We ran r2SCAN on a (111)-oriented RhScZn4 surface (space group F-43m) (top layer 3 Zn, then Rh) and found that its electron work function is 4.35 eV.

When a (001)-oriented La2PdPtZn4 surface (space group Amm2) (top layer La, then 2 Zn and Pd) is calculated with r2SCAN, the electron work function is 2.55 eV.

We ran r2SCAN on a (111)-oriented L21 HfPd2Sn surface (top layer Sn, then Pd) and found that its electron work function is 4.51 eV.

When a (0001)-oriented delafossite AgNiO2 surface (space group R-3m) (top layer a half layer of Ag, then O) is calculated with r2SCAN, the electron work function is 3.81 eV.

We ran r2SCAN on the (021) surface of W5Mo (space group Cmmm) (ending in W over W, W, W and W) and found that its electron work function is 3.99 eV.

We ran r2SCAN on a (010)-oriented Ba2BiCu2S5 surface (space group C2/m) (top layer Ba2BiCu2S5, then Ba2BiCu2S5) and found that its electron work function is 4.22 eV.

When a (110)-oriented Co4Pt surface (space group I4/m) (top layer Co, then Co and Pt) is calculated with r2SCAN, the electron work function is 4.15 eV.

We ran r2SCAN on the (02-21) surface of Li(O2)4 (space group R-3m) (ending in 3 O (out of 4 O) over 3 O (out of 4 O) and Li) and found that its electron work function is 4.99 eV.

We ran r2SCAN on the (100) surface of Pd5AgP (space group P4/mmm) (ending in Pd3P over Pd2Ag) and found that its electron work function is 4.93 eV.

When a (210)-oriented CaO4Pt2 surface (space group P42/mmc) (top layer 2 O (out of PtO4), then Pt (out of CaPt2), PtO2 (out of PtO4) and PtO4) is calculated with r2SCAN, the electron work function is 6.65 eV.

We ran r2SCAN on a (111)-oriented W surface (space group Pm-3n) (top layer 3 W, then W) and found that its electron work function is 4.38 eV. Experiment gives W (Im-3m) a work function of 4.6 eV ((111) face, clean substrate before CO adsorption).

When a (21-30)-oriented As12Ni16Y5Zr3 surface (space group P-62m) (top layer Y, then Zr) is calculated with r2SCAN, the electron work function is 3.53 eV.